Computed values

- α-cristobalite SiO2(101) with 4.9 single silanols per nm², C atom (in C6H20HfLaN3O2; bonded to 3 H, N and La) of the adsorbed product of the step La-O-H* + Hf(NMe2)4 → La-O-Hf(NMe2)3* + HNMe2 (earlier: LaCp3 binds at O-H and loses Cp as CpH, then H2O replaces the grafted group's Cp with OH, releasing CpH (twice)), coverage 0.61 per nm²: r2SCAN ΔSCF on r2SCAN+rVV10 geometries (remark: not checked against measurements; the product may have lower forms; less sure, as electrons probably drifted into a level that the hole pulls down) core-level C 1s binding-energy shift (relative to C bonded to 3 H and N in gaseous Hf(NMe2)4, a mean over 8 such atoms) 0.84 eV, final-state (screening) part of the C 1s shift (relative to C bonded to 3 H and N in gaseous Hf(NMe2)4, a mean over 8 such atoms) -0.59 eV